Crystal	Space group	Case	Theory	Remark	Result
the reaction SiH3* → SiH2* + H* on Sc/Si-terminated ScSi(010) (axes c < a < b)	-	-	rev-vdW-DF2	not checked against measurements; the program warned about an electronic state	Δ_rE for separately adsorbed species -0.17 eV
amorphous InGaZnO₄ (a-InGaZnO₄)	-	O atom (neighbours In at 2.06 Å (which has 4 O), Zn at 2.16 Å (5 O), In at 2.21 Å (6 O), In at 2.24 Å (6 O)), defect-free, melt-quenched sample 8, broadened by 1 eV, energy scale aligned to the experimental peak of ZnO	r²SCAN with half a core hole	not checked against measurements; a learned potential made the glass	X-ray absorption cross-section σ at O K-edge peak 1 of 2 1.01 Mb; σ_peak (O K-edge, 2nd of 2 peaks) 0.99 Mb
BH3 adsorbed on Mo(321)	-	-	rev-vdW-DF2	-	d(B_ads–Mo_surf), shortest 2.36 angstrom; d(H_ads–Mo_surf), shortest 1.90 angstrom; longest B–H bond in the adsorbed species 1.39 angstrom
interstitial O in non-crystalline In-Ga oxide of metal ratio In:Ga = 1:1	-	charge 0, as a peroxide ion, with O bonded to In at 2.19 Å, In at 2.24 Å, Ga at 2.33 Å, and O bonded to Ga at 1.87 Å, In at 2.36 Å	DFT (r2SCAN)	a learned potential made the glass	bond distance R_O–O 1.504 angstrom; highest harmonic frequency from a partial Hessian of the defect atoms only 859 cm-1; average Bader charge of those O atoms -0.71 e
the Ru adatom on Ru/Si-terminated CsCl-type RuSi(211)	-	ideal cut	DFT (r2SCAN)	not checked against measurements; its lowest form is Ru on Si's site plus Si adatom; may include the magnetism of the slab's underside; uses lower magnetic states in which it wasn't relaxed; this ideal face wouldn't be stable in equilibrium	effective formation energy at 300 °C relative to the stoichiometric bulk crystal 2.07 eV
CF2 adsorbed on bare Pd(111)	-	coverage 0.95 per nm², intact	r²SCAN+rVV10	this method missed its lab check	binding energy to the surface (negative if bound) -2.88 eV
NiCl2(10-14) with one added NiCl2 unit	-	reaction Ni(acac)2* → Ni(acac)2(g) at the added Ni atom (originally bonded to 4 Cl), 1.44 nm² cell	r²SCAN+rVV10	not checked against measurements; another spin state is close in energy	etch product desorption energy 1.77 eV
gas-phase reaction GeH₄ + N₂H₄ → GeH₃NHNH₂ + H₂	-	-	transition-state theory with Eckart tunneling on r²SCAN-D4//ωB97X-D3(BJ)	the same calculation in ωB97M-V missed its lab check on rates	common logarithm of the high-pressure limiting rate coefficient in cm³ molecule⁻¹ s⁻¹ at 100 °C -37.2; common logarithm of the high-pressure limiting rate coefficient in cm³ molecule⁻¹ s⁻¹ at 200 °C -32.1; common logarithm of the high-pressure limiting rate coefficient in cm³ molecule⁻¹ s⁻¹ at 300 °C -28.6; common logarithm of the high-pressure limiting rate coefficient in cm³ molecule⁻¹ s⁻¹ at 400 °C -26.2
Tl on Pd's site in amorphous Pd78Cu6Si16	-	mean over sites	PBEsol on r²SCAN geometries	not checked against measurements; a learned potential made the glass; sites were chosen for an easy hop of the host's atom	impurity–vacancy binding energy with a neighboring V_Pd (positive values mean attraction) 0.27 eV
the reaction ring-C5* → CCCCC* on Ir(111)	-	ring-C5: a ring of bare carbon atoms	rev-vdW-DF2	-	d_TS(C–C) of the breaking bond 2.06 angstrom; rigid-slab imaginary frequency at the first-order saddle point, given as a positive number 305 cm-1; net adsorbate charge at the transition state from Bader analysis -1.03 e; E_ZPE(TS) − E_ZPE(IS) -0.04 eV
monoclinic Hf₀.₅Zr₀.₅O₂ (P21/c) alloyed with C at 12.5% of the metal sites	-	stress-free, Hf₁₄Zr₁₄C₄O₆₄ SQS supercell, one configuration	r²SCAN+rVV10	not checked against measurements	mean high-frequency relative permittivity 4.38
elementary step NCCN* + * → CCN* + N* on Ru(0001)	-	-	RPBE//rev-vdW-DF2	-	E_a from the adsorbed reactant 0.48 eV
amorphous Ga-Zn oxide (Ga:Zn = 1:5)	-	Zn atom (with a share of the trapped electrons; neighbours O at 1.95 and 1.96 Å; H at 2.00 Å; nearest metal Zn at 2.46 Å; 1.44 Å from the defect) at an O vacancy holding one H (charge -1; as H on metal; the missing O was bonded to 4 Zn; nearest metals Zn at 1.4 Å, Zn at 1.6 Å, Zn at 1.8 Å, Zn at 2.2 Å and Zn at 3.6 Å)	DFT (r2SCAN)	not checked against measurements; a learned potential made the glass; metals trap two of the electrons, and in HSE06 such forms are almost never as stable as charge +1; without the cell's charged background, about 0.2 eV higher per unit of positive charge; with the core hole its sign may differ	initial-state Zn 1s core-level binding energy shift relative to the Zn average in the defect-free film 1.21 eV; initial-state Zn 1s core-level binding energy shift relative to the same atom in the defect-free structure 1.39 eV
amorphous 1:3:6 indium-gallium-zinc oxide	-	O atom (bonded to 2 In and 2 Zn; 3.48 Å from the defect) at an O vacancy holding two H (charge 0; as two H on metals; the missing O was bonded to 1 Ga and 3 Zn; nearest metals Zn at 2.0 Å, Zn at 2.1 Å, Ga at 2.6 Å, Zn at 2.8 Å and Zn at 3.3 Å)	DFT (r2SCAN)	not checked against measurements; a learned potential made the glass; with the core hole its sign may differ	initial-state O 1s core-level binding energy shift relative to the O average in the defect-free film 0.04 eV; initial-state O 1s core-level binding energy shift relative to the same atom in the defect-free structure 0.11 eV
beta-gallium oxide	C2/m	Cr replacing Ga, charge 0, spin 3/2, on the Ga site with 6 O at a mean 2.00 Å, about Cs symmetry, nucleus: Ga with 4 O at 1.83 to 1.87 Å, 3.35 Å from the atom with the most spin, mean of 2 alike	PBEsol on HSE06 geometries	the isotropic part lacks core polarization	Fermi contact term for ⁶⁹Ga 17.9 MHz; b(⁶⁹Ga) (axial hf term, A∥ = a + 2b) 0.86 MHz
cleavage of the Si–Ge bond by HF in water for the SiH₂(OH)-Ge(SiH₃)₃ cluster model of SiGe	-	3 additional explicit water molecules, 1 M etchant, associative mechanism	ωB97M-V/C-PCM//B3LYP-D4	this method missed its lab check; in ωB97M-V/SMD it lies below a neighboring minimum, so is no barrier from that side; the vibrations don't confirm a saddle	Gibbs free energy of TS2 (Si–Ge bond cleavage) relative to the separated reactants at 25 °C 53.2 kJ mol⁻¹